Crystal  Symmetry  Functional  Result
BaSr2Ca6  P-6m2, hexagonal  DFT-r2SCAN  mean atomic volume 48.8 Å³/atom
K2NaUBr6  P21/c, monoclinic  r²SCAN+U  U-site μ_spin magnitude (incl. SOC) 2.68 μ_B; total spin moment M_spin with spin–orbit coupling (SOC) 2.90 μB per formula unit